crystal	symmetry	method	result
CsNaMgTe2	C2/m, No. 12	r2SCAN+rVV10	Cs 5p PDOS per atom integrated over occupied states 6.0; VBM-referenced center of mass of the occupied Cs 5p partial DOS -8.28 eV; Te 5s PDOS per atom integrated over occupied states 1.8; VBM-referenced center of mass of the occupied Te 5s partial DOS -9.68 eV; Te 5p PDOS per atom integrated over occupied states 5.3; VBM-referenced center of mass of the occupied Te 5p partial DOS -1.07 eV
Sc2Pt2Si	C2/c, No. 15	DFT (r2SCAN)	Sc 3d PDOS per atom integrated over occupied states 1.8; barycentre of the filled part of the Sc 3d band referenced to the Fermi energy -2.48 eV; Pt 5d PDOS per atom integrated over occupied states 9.0; barycentre of the filled part of the Pt 5d band referenced to the Fermi energy -4.09 eV; Si 3p PDOS per atom integrated over occupied states 3.2; barycentre of the filled part of the Si 3p band referenced to the Fermi energy -3.66 eV
Mg5Pd	P-62m, No. 189	DFT (r2SCAN)	Pd 4d PDOS per atom integrated over occupied states 9.7; barycentre of the filled part of the Pd 4d band referenced to the Fermi energy -2.97 eV
C8H7BrO4	P21/c	r2SCAN+rVV10	C 2p PDOS per atom integrated over occupied states 2.5; VBM-referenced center of mass of the occupied C 2p partial DOS -5.02 eV; H 1s PDOS per atom integrated over occupied states 0.7; VBM-referenced center of mass of the occupied H 1s partial DOS -4.77 eV; O 2p PDOS per atom integrated over occupied states 4.4; VBM-referenced center of mass of the occupied O 2p partial DOS -3.81 eV